Compound & Space group & Case & Method & Remark & Result \\
\hline
CoIrW$_{2}$ & I4/mmm, No. 139 & - & MACE-MPA-0 (machine-learned potential) & - & VRH shear modulus G 156.3 GPa; polycrystalline Young's modulus (Hill) 403.0 GPa; single-crystal elastic constant C11 455.7 GPa; single-crystal elastic constant C12 270.7 GPa; single-crystal elastic constant C13 214.8 GPa; single-crystal elastic constant C33 561.5 GPa \\
GaIn4As4N & Imm2 & - & TASK & - & density of electronic states g(E) within roughly 0.4 eV on either side of the Fermi level 0.034 states/eV per atom \\
LaNa$_{2}$SbTe$_{4}$ & P2/m, No. 10 & - & r2SCAN & - & directionally averaged hole effective mass (harmonic mean) 0.352 m₀ \\
Ge$_{8}$Si$_{7}$C & R3m, No. 160 & - & PBEsol & without LO-TO splitting & ω$_{max}$(Γ) 623 cm^-1 \\
cesium selenide & Fm$\bar{3}$m, No. 225 & - & HSE06 & - & calculated smallest direct gap 3.175 eV \\
CdNa$_{2}$GeSe$_{4}$ & I$\bar{4}$, No. 82 & - & r2SCAN & - & calculated band gap 2.08 eV \\
Ga2AlNAs2 & P3m1 & - & PBEsol & - & single-crystal elastic constant C33 184.2 GPa; single-crystal elastic constant C44 35.86 GPa; ν$_{VRH}$ 0.308; H$_{V}$ (empirical estimate) 5.487 GPa; speed of sound (longitudinal, polycrystalline) 5.192 km/s; shear sound speed (polycrystalline) 2.733 km/s \\
FrKBr2 & R-3m & - & AM05 & - & calculated smallest direct gap 4.048 eV \\
PdSr$_{2}$ & Fm$\bar{3}$m, No. 225 & - & TM & - & average volume per atom 34.1 Å³ per atom \\
Ag$_{8}$Pt & I4/mmm, No. 139 & - & HSE06 & - & average volume per atom 17.3 Å³ per atom \\
ZnMnP & P4/nmm & - & MACE-MPA-0 (machine-learned potential) & - & lowest zone-center optical phonon frequency (negative if imaginary) 96.12 cm^-1 \\
ZrHfEu$_{2}$P$_{4}$ & P2/m, No. 10 & - & MACE-MPA-0 (machine-learned potential) & not the ground state & bulk elastic modulus 87 GPa \\
AlGa$_{2}$Ni$_{2}$ & P$\bar{3}$m1, No. 164 & +0.5% biaxial strain in the (0001) plane & HSE06 & - & calculated band gap 0.00 eV \\
HfAuCu4 & F-43m & at 4 GPa & WC & - & density of electronic states g(E) within roughly 0.2 eV on either side of the Fermi level 0.523 states/eV per atom \\
Mg$_{5}$Sr & P6/mmm, No. 191 & - & r2SCAN & - & average volume per atom 27.8 Å³ per atom \\
HgZn$_{2}$Mg$_{3}$S$_{6}$ & P3m1, No. 156 & - & HSE06 & - & average volume per atom 22.3 Å³ per atom \\
HgCs$_{2}$GeSe$_{4}$ & I$\bar{4}$2m, No. 121 & -2.4% uniaxial strain along [110] & HSE06 & - & calculated band gap 2.55 eV \\
cadmium orthosilicate & I$\bar{4}$2m, No. 121 & - & r2SCAN & - & average volume per atom 15.3 Å³ per atom \\
PtKRbH$_{2}$ & R3m, No. 160 & - & PBEsol & - & static dielectric constant κ 6.1 \\
ZnY$_{6}$GeN$_{8}$ & P$\bar{4}$2m, No. 111 & - & r²SCAN+D3(BJ) & - & average volume per atom 16.3 Å³ per atom \\
BiSn$_{6}$Au$_{3}$Sb$_{2}$ & C2/m, No. 12 & -0.75% uniaxial strain along [001] & PBEsol & - & density of electronic states g(E) within roughly 0.4 eV on either side of the Fermi level 0.465 states/eV per atom \\
RhAu$_{2}$CsCl$_{6}$ & R$\bar{3}$, No. 148 & at 6 GPa & GLLB-SC & - & calculated smallest direct gap 2.514 eV \\
SnNi$_{3}$N & Pm$\bar{3}$m, No. 221 & -3% biaxial strain in the (111) plane & HSE06 & doubtful: the k-mesh, or the interpolation on it, may be too coarse; without LO-TO splitting & ω$_{max}$(Γ) 558 cm^-1 \\
AlCo$_{2}$FeC & P4/mmm, No. 123 & - & r²SCAN+rVV10 & - & average volume per atom 10.5 Å³ per atom \\
Ba$_{3}$OS$_{2}$ & P$\bar{3}$m1, No. 164 & - & MACE-MPA-0 (machine-learned potential) & - & bulk elastic modulus 42 GPa \\
W$_{5}$Nb$_{3}$ & Im$\bar{3}$m, No. 229 & - & LDA & - & density of electronic states g(E) within roughly 0.2 eV on either side of the Fermi level 0.431 states/eV per atom; VRH shear modulus G 117.7 GPa; polycrystalline Young's modulus (Hill) 309.6 GPa; single-crystal elastic constant C11 471.7 GPa; single-crystal elastic constant C12 183.3 GPa; single-crystal elastic constant C44 102.7 GPa \\
TlLi$_{2}$Cl$_{3}$ & Immm, No. 71 & - & BEEF-vdW & doubtful: the result may have an error that comes from the set-up or the analysis & lowest zone-center optical phonon frequency (negative if imaginary) 25.50 cm^-1 \\
ordered Sc$_{0.5}$Al$_{0.5}$N & R$\bar{3}$m, No. 166 & +1% biaxial strain in the (0001) plane & PBEsol & - & energy relative to the unstrained structure 3.221 meV per atom; average of the two in-plane principal stresses (tension taken as positive) 5.448 GPa \\
ordered PbS$_{0.4}$Se$_{0.6}$ & I4/mmm, No. 139 & - & CAM-B3LYP+SOC & - & calculated smallest direct gap 2.389 eV \\
PbFe$_{3}$ & P6$_{3}$/mmc, No. 194 & - & HSE06 & - & density of electronic states g(E) within roughly 0.2 eV on either side of the Fermi level 0.304 states/eV per atom; spin polarization near the Fermi level -21.82 %; maximum site-projected spin moment 3.111 Bohr magnetons \\
Mg$_{3}$Ir$_{2}$Fe & P4/mmm, No. 123 & - & LDA & not the ground state & density of electronic states g(E) within roughly 0.2 eV on either side of the Fermi level 0.782 states/eV per atom; spin polarization near the Fermi level -65.42 %; maximum site-projected spin moment 2.416 Bohr magnetons \\
1T-platinum disulfide & - & - & rev-vdW-DF2 & - & calculated smallest direct gap 0.638 eV \\